With ωB97X-D3(BJ), we obtain for gaseous BF3(py) (name: trifluoro(pyridine)boron) a B-F distance (center to ligand) of 1.378 Å, a B-N distance of 1.665 Å, a smallest F-B-F angle of 113 degrees, a largest F-B-F angle of 114 degrees, a smallest F-B-N angle of 105 degrees and a largest F-B-N angle of 106 degrees.

Calculations on gaseous MoF5(NCO)⁺ (doublet, cation of: pentafluoro(isocyanato)molybdenum) with ωB97X-D3(BJ) yield a Hirshfeld spin population on the isocyanato ligand of 0.97.

With r2SCAN+rVV10, we obtain for Al0.75Sc0.25N in the flat-layer P6_3/mmc-type hexagonal structure (planarity imposed), cation sites 6.25% occupied by Si and 2.08% vacant for charge neutrality (relaxed lattice parameters and positions (zero stress), one Al32Sc12Si3N48 SQS, no configurational averaging) (remark: not checked against measurements) an energy relative to the wurtzite phase of 136.3 meV per formula unit.

With PBEsol + Landauer transport, we obtain for Si_Al at the Σ7 (321)[-111] STGB in CsCl-type RuAl (3.0 solute atoms/nm²) (remark: the same calculation in r2SCAN missed its lab check on pure metals' clean boundaries; may not be converged) a specific resistance added to the clean boundary's of -0.060 fΩ m², a specific resistance of 1.01 fΩ m², a mean electron reflection probability of 58.0 % and a Landauer conductance per area of 0.5751 ×10¹⁵ S/m².

With BEEF-vdW on rescaled rev-vdW-DF2 geometries, we obtain for I substituting for one Rh atom at a depth of 5.2 Å in Rh(110) (remark: the same calculation in rev-vdW-DF2 missed its lab check on pure metals) a substitution energy (I taken from gaseous HI minus ½ H2, Rh returned to solid Rh) of 2.20 eV.

With transition-state theory on ωB97M(2)//PBE0-D3(BJ), we obtain for the gas-phase reaction Zn(OEt)2 + HF → ZnF(OEt) + EtOH (remark: not checked against measurements; the saddle lies below the separated products; the reactants first form a complex; the barrier from the reactants' complex may be much higher) a log10 of the rate per molecule in s⁻¹ under 100 Pa of the co-reactant (300 °C) of 6.4 and a log10 of the rate per molecule in s⁻¹ under 100 Pa of the co-reactant (400 °C) of 5.8.

Calculations on gadolinium-doped wurtzite AlN (33.3% of cation sites) ((0001) film, equibiaxial strain +2%, one SQS realization (Al32Gd16N48), lowest unconstrained path found for polarization switching in 48 f.u.) with DFT-LDA (remark: not checked against measurements) yield a switching barrier of 36.7 meV per formula unit.

Calculations on a Zn atom (bonded to 3 O; 3.29 Å from the defect) at an O vacancy holding two H (charge +2; as one H on metal and a hydroxyl; the missing O was bonded to 2 In and 2 Zn; nearest metals Zn at 2.0 Å, In at 2.1 Å, In at 2.6 Å, Zn at 3.0 Å and Zn at 3.0 Å) in amorphous ternary oxide containing indium and zinc in a mole ratio of 1 to 2 with r2SCAN meta-GGA (remark: not checked against measurements; a learned potential made the glass; without the cell's charged background, about 0.2 eV higher per unit of positive charge; with the core hole its sign may differ) yield an initial-state Zn 1s binding-energy shift (relative to its element's mean in the defect-free film) of 0.71 eV and an initial-state Zn 1s binding-energy shift (relative to the same atom without the defect) of -0.05 eV.

Calculations on Zn_4 on clean α-Al2O3(0001) (unreacted with the surface) with DFT (PBEsol) (remark: the same calculation in r2SCAN+rVV10 missed its lab check; the flat form isn't level) yield an energy of the heaped or upright form less the flat-lying form of -0.16 eV.

With HSE06 hybrid DFT, we obtain for an O vacancy near the interface of amorphous SiO2 on amorphous InGaZnO4 (5.9 Å into the amorphous SiO2 from interface 2, total charge 0, reaction: Si-Si + HF → Si-F + H-Si) (remark: one path at one site in one model; not checked against measurements) an energy of the transition state relative to the neutral site alone and HF in the gas of 1.58 eV and an energy of the final state relative to the neutral site alone and HF in the gas of -0.43 eV.

With RPBE//rev-vdW-DF2, we obtain for Ti(CH3C(CH2)CH3)Cl3 adsorbed on a (110)-oriented, aluminum-terminated Al3Ti substrate (remark: the same calculation in rev-vdW-DF2 missed its lab check) a formation energy (against Ti(s), CH4(g), HCl(g) and H2(g)) of -0.29 eV.

Calculations on an O atom (bonded to 1 In and 2 Ga; 2.82 Å from the defect) at an O vacancy (charge +2; the missing O was bonded to 2 In and 1 Ga; nearest metals Ga at 2.5 Å, In at 2.5 Å, In at 2.6 Å, Ga at 2.7 Å and In at 3.4 Å) in amorphous In-Ga oxide (In:Ga = 1:1) with r2SCAN meta-GGA (remark: not checked against measurements; a learned potential made the glass; without the cell's charged background, about 0.2 eV higher per unit of positive charge; with the core hole its sign may differ) yield an initial-state O 1s binding-energy shift (relative to its element's mean in the defect-free film) of 0.38 eV and an initial-state O 1s binding-energy shift (relative to the same atom without the defect) of 0.00 eV.

Calculations on [Cu(C2HO4)(H2O)5]+ in water (octahedral, doublet, ligand bound by 1 carboxyl O, protonated at carboxyl O; ligand, in any protonation state: oxalate) with ωB97M-V/SMD//B3LYP-D4 with no outer waters yield a Wiberg bond order from Cu to the ligand's carboxyl O of 0.22, a lowest Wiberg bond order from Cu to water of 0.07 and a highest Wiberg bond order from Cu to water of 0.19.

Calculations on the gas-phase electron–CoCl2(OH2) collision process yielding the CoCl(OH2)⁺ fragment ion, a neutral Cl atom and 2 free electrons with B2GP-PLYP-D3(BJ)//ωB97X-D3(BJ) (remark: not checked against measurements) yield a thermochemical threshold energy at 0 K of 11.24 eV.

With rev-vdW-DF2, we obtain for the CH3NCCH2* → CH2CNCH2* + H* step on the Si-terminated IrSi(011) slab (axes b < a < c) a C-H distance in the transition state (breaking bond) of 1.83 Å, a magnitude of the transition state's imaginary frequency (rigid slab) of 327 cm-1, a net Bader charge on the adsorbate in the transition state of -0.68 e and a zero-point correction to the forward barrier of -0.18 eV.

With binary-encounter-Bethe (BEB) theory on Hartree-Fock orbitals with an ωB97M-V threshold, we obtain for gaseous CHFBr (name: bromofluoromethyl radical) (remark: not checked against measurements) a total electron-impact ionization cross section at 10 eV of 0.0823 Å², a total electron-impact ionization cross section at 12 eV of 0.262 Å², a total electron-impact ionization cross section at 15 eV of 1.04 Å², a total electron-impact ionization cross section at 20 eV of 2.37 Å², a total electron-impact ionization cross section at 30 eV of 4.42 Å² and a total electron-impact ionization cross section at 50 eV of 6.23 Å².

With r2SCAN meta-GGA, we obtain for a nearest-neighbor C(Si)–P(Si) pair in 4H-SiC (4H polytype, charge +1, C1 symmetry, local vibrational mode: the 2nd highest of 7, mostly of atoms other than the defect's C and P, in a phonon gap) a share of the mode's kinetic energy (on the defect's C) of 0.03.

With r2SCAN+rVV10, we obtain for Gd,Si-codoped t-HfO2 (P42/nmc) with 12.5% Gd and 6.25% Si on the cation sublattice and 3.12% of O sites vacant for charge compensation (relaxed lattice parameters and positions (zero stress), one Hf26Gd4Si2O62 SQS, no configurational averaging) (remark: the tetragonal cell is distorted, and is tetragonal only on average) an effective coordination number of O of 3.1 and a mean bond length of O of 2.084 Å.

Calculations on Ta(B) in h-BN with r2SCAN+rVV10 with HSE06 band edges (remark: such peaks were too low in GaN) yield an emission peak if radiative (hole capture at charge 0) of 2.53 eV.

Calculations on the band of the O-H stretch of hydrogen-bonded OH bonded to Si (one mode per cell) at the reacting site after the step O-H* + O-SiH3* → (O)2SiH2* + H2 (earlier: SiH3(NiPr2) binds at O-H and loses NiPr2 as HNiPr2) on amorphous SiO2 surface with 4.1 OH groups per nm² (cell area 1.5 nm²) with rev-vdW-DF2 (remark: such values missed their lab check in r2SCAN+rVV10; one small patch, and a learned potential made the glass; the product may have lower forms) yield a harmonic wavenumber of 3534 cm-1.

With PBEsol on HSE06 geometries, we obtain for N(i) in Si-I (charge 0, spin 1/2, about Cs symmetry, nucleus: Si with 1 N at 1.77 Å and 3 Si at 2.33 to 2.46 Å, 3.01 Å from the atom with the most spin) a net spin on the atom (in its Voronoi cell) of 0.016 electrons.

With rev-vdW-DF2, we obtain for an adatom of Au on free-standing monolayer GeS (puckered) (remark: not checked against measurements) a formation energy when neutral (from fcc Au) of 1.71 eV.

Calculations on an m-HfO2 (001) slab in vacuum (P21/c, 6 cation layers) (2 O replaced by NH on each surface per 26 Å² cell) with r2SCAN+rVV10 (remark: not checked against measurements; sensitive to the arrangement of H; the k-mesh can miss a band edge) yield an ionisation energy (mean of both faces) of 5.52 eV, an electron affinity (mean of both faces) of 1.88 eV and a calculated band gap (counting any surface states) of 3.6 eV.

With transition-state theory on ωB97M(2)//PBE0-D3(BJ), we obtain for the gas-phase reaction SiH4 + HF → SiH3F + H2 (remark: not checked against measurements; the barrier from the reactants' complex may be much higher) a log10 of the rate per molecule in s⁻¹ under 100 Pa of the co-reactant (200 °C) of -10.9, a log10 of the rate per molecule in s⁻¹ under 100 Pa of the co-reactant (300 °C) of -8.2 and a log10 of the rate per molecule in s⁻¹ under 100 Pa of the co-reactant (400 °C) of -6.3.